Computed values

Calculations on an O atom (bonded to 1 H at 1.01 Å, 1 Zn at 1.99 Å and 2 Hf at 2.13 to 2.66 Å; bonded to the added H; 0.4 Å into the amorphous HfO2 from the interface) at a Zn vacancy with added H (charge -1; 1.4 Å into the amorphous InGaZn4O7 from the interface) in a stack of a-HfO2/a-InGaZn4O7 stack with HSE06 ΔSCF (remark: atoms' shifts narrowly missed their lab check; one small model of the interface; includes a wider rearrangement of the stack; the passivant doesn't stay bonded at the defect) yield an O 1s binding energy shift relative to the average inside the defect-free amorphous HfO2 of 1.21 eV.
With HSE06 on r2SCAN geometries, we obtain for an In atom (neighbours O at 2.13, 2.16, 2.18 and 2.19 Å; H at 1.78 Å; nearest metal Zn at 3.13 Å; 1.78 Å from the defect) at interstitial H (charge -1; as H on metal; nearest metals In at 1.8 Å, Zn at 2.5 Å, Ga at 2.9 Å, In at 3.1 Å and Ga at 3.1 Å) in a-InGaZnO4 model prepared by cooling at 3 K/ps (remark: such values missed their lab check, which had only other elements; a learned potential made the glass; usually not the lowest form at this charge; includes a lasting rearrangement of the glass; the sign means little, as η is near 1) a quadrupole coupling constant C_Q of ¹¹⁵In of 407 MHz and an electric field gradient asymmetry parameter of 0.94.
Calculations on a Zn atom (bonded to 4 O at 1.91 to 2.03 Å) in amorphous GaZnO_x (Ga/Zn = 5/1) (defect-free quenched configuration #3) with LAK on r2SCAN geometries (remark: such values missed their lab check; a learned potential made the glass) yield a ⁶⁷Zn quadrupolar coupling constant C_Q of -16.8 MHz.
Calculations on the reaction SiCl4* → SiCl3* + Cl* on Co/Si-terminated CoSi(100) precovered with 2.6 acac per nm² (1.56 nm² cell, acac: acetylacetonate) with rev-vdW-DF2 (remark: this method missed its lab check on clean surfaces' barriers; it binds differently on the clean surface; the clean surface's cell may differ in width) yield a transition-state energy relative to that on the clean surface, both referenced to the gas phase of 1.19 eV.
Calculations on Hf_Al-Y_Al in AlN (most favourable atomic arrangement for each defect charge) with HSE06 (remark: not checked against measurements) yield a trace of the relaxation volume tensor for q = +1, EF at the VBM of 20.2 Å3, a relaxation volume for q = +1, EF at the CBM of 27.2 Å3, a ∂E^f/∂ε_biax, (001) plane, tensile ε > 0, q = +1, EF = VBM of -411 meV/%, a dE_f/dε for uniaxial stress ∥ [100] (ε > 0 in tension, q = +1, EF = E_VBM, min. over orientations) of -147 meV/% and a max. dE_f/dε over orientations (uniaxial stress ∥ [100], tensile ε > 0, q = +1, EF = E_VBM) of -145 meV/%.
Calculations on a free-standing (11-20) film of 10 cation layers cut from wurtzite (P63mc) GaN (with 3 H2O taken up on each face per 29 Å² cell) with r2SCAN+rVV10 (remark: not checked against measurements) yield an average surface M–O_3c bond length of 1.92 Å and a ⟨q_Bader⟩ of surface O_3c of -1.32 e.
With rev-vdW-DF2, we obtain for SiH2N(C(CH3)(NCH3))(CH3) adsorbed on Co/Si-terminated CoSi2(110) a shortest interfacial N–Si bond, adsorbate N to surface Si of 1.75 Å, a shortest interfacial C–Si bond, adsorbate C to surface Si of 2.02 Å, a shortest interfacial Si–Co bond, adsorbate Si to surface Co of 2.25 Å, a shortest Si_ads–Si_surf distance of 2.37 Å, a shortest interfacial H–Co bond, adsorbate H to surface Co of 1.58 Å and a longest intra-adsorbate C-N bond length of 1.48 Å.
Calculations on a Si dangling bond (backed by two Si and one Ge, a centre of the Pb family) with added Cl near the interface of SiO2/Si0.5Ge0.5(001) interface with the Si0.5Ge0.5 strained to Si (0.9 Å from interface 1 on the Si0.5Ge0.5 side) with HISS (remark: one site in one model; the site was built around H, so may be tight; a lower structure may be missing; not checked against measurements) yield a detachment energy of chlorine as a free atom, with the charge state staying at 0 of 3.86 eV, a Cl BE w.r.t. isolated atom (Fermi level at Si0.5Ge0.5 VB maximum, positive = bound) of 3.86 eV, an energy gain on capture of a neutral Cl atom from vacuum (Fermi level at the centre of the Si0.5Ge0.5 gap, positive if exothermic) of 3.86 eV and an Eb vs. free Cl atom (EF = Ec of Si0.5Ge0.5, > 0 if bound) of 3.50 eV.
Calculations on the reaction of GeH2(OH)–SiH3 (model compound for SiGe) with HF and the H3O⁺ ion that cleaves the Ge–Si linkage in water (3 additional explicit water molecules, 1 M preassociated etchant, alternative associative pathway, not the lowest path found) with ωB97M-V/SMD//B3LYP-D4 (remark: this method missed its lab check; ωB97M-V's barriers for Ge and SiGe are far above those from measured etch rates) yield a Gibbs free energy barrier at 25 °C (largest rise from the reactants or any preceding minimum) of 173.4 kJ mol⁻¹.
Calculations on an ordered monolayer of the sulfonic acid C6H6O3S (R-SO3H → RSO3* + ½ H2, R = phenyl) on adsorbate-free RuAl(110) (packing density 3.99 molecules/nm², 2 per supercell) with optB88-vdW on rev-vdW-DF2 geometries (remark: not checked against measurements; r2SCAN+rVV10's magnetism here may be an artefact; noisy by about 0.05 eV) yield a bare-surface work function Φ0 of 4.92 eV.
With PBE0-D3(BJ)/SMD//B3LYP-D4, we obtain for the aqueous cleavage of the Si-Si bond of SiF3-SiH2CH3 (a cluster model of carbon-doped silicon) by F⁻ (extra explicit waters: 3, etchant: 1 M, mechanism: associative) (remark: this method missed its lab check) a Gibbs free energy barrier at 25 °C (largest rise from the reactants or any preceding minimum) of 98.0 kJ mol⁻¹ and a log10 of the Eyring rate constant per bond (s⁻¹) at 25 °C and 1 M etchant of -4.4.
With r2SCAN+rVV10, we obtain for a Cl atom (bonded to Nb, and to Al of the surface; one of 4 alike) of intact adsorbed NbCl5 on pristine NiAl (110) facet (areal coverage of 1.08 per square nanometer) a Cl-Nb bond distance of 2.53 Å, a length of the Cl-Al bond to the substrate of 2.32 Å and a vertical position with respect to the top non-H surface atom prior to adsorption of 2.5 Å.